Crystal; System; Functional; Remark; Dissociation energy at 0 K [eV]
gas-phase Cl-loss channel [ZnCl(OCH2CF3)]⁺ → [Zn(OCH2CF3)]⁺ (isomerized) + Cl; -; ωB97M-V//ωB97X-D3(BJ); not checked against measurements; 2.51
dissociation of Lu(OH)⁺ into Lu and OH⁺ in the gas phase; -; ωB97M-V//ωB97X-D3(BJ); "not checked against measurements; an atom's spin-orbit lowering may be too small"; 12.21
gas-phase dissociation CoCp(CO)(PH3)⁺ → CoCp(CO) + PH3⁺; -; ωB97M-V//ωB97X-D3(BJ); "not checked against measurements; the double hybrid and the other functionals disagree"; 4.43
gas-phase reaction Al(SiCl3)Cl2⁻ → Al(SiCl3)Cl + Cl⁻; -; ωB97M-V//ωB97X-D3(BJ); not checked against measurements; 3.14
gas-phase dissociation Ru(Me-amd)(CO)2⁺ → Ru(Me-amd)(CO)⁺ + CO; Me-amd: N,N'-dimethylacetamidinato; ωB97M-V//ωB97X-D3(BJ); "not checked against measurements; far from the other functionals; a ground state's spin is unsure"; 1.54
gas-phase reaction CH2(SiCl3)2⁻ → SiCl3CH2SiCl2 + Cl⁻; parent molecule: bis(trichlorosilyl)methane; ωB97M-V//ωB97X-D3(BJ); not checked against measurements; 1.91
SnH2(OH) + H⁺ dissociation channel of isolated SnH3(OH)⁺; -; ωB97M-V//ωB97X-D3(BJ); not checked against measurements; 6.36
the gas-phase dissociation MoO2ClI⁺ → MoOClI + O⁺; -; ωB97M-V//ωB97X-D3(BJ); "not checked against measurements; includes a large, rough spin-orbit shift"; 9.47
gas-phase dissociation AsH(SiH3)⁺ (rearranged) → As(SiH3)⁺ (rearranged) + H; -; ωB97M-V//ωB97X-D3(BJ); not checked against measurements; 3.10
gas-phase dissociation ZnMe(GeH3)⁺ → ZnMe⁺ + GeH3; -; ωB97M-V//ωB97X-D3(BJ); not checked against measurements; 1.56
the gas-phase dissociation InMeF⁻ → InF + CH3⁻; -; ωB97M-V//ωB97X-D3(BJ); not checked against measurements; 2.37
gas-phase dissociation GaH(OMe)2⁻ → Ga(OMe)2 + H⁻; -; ωB97M-V//ωB97X-D3(BJ); not checked against measurements; 2.99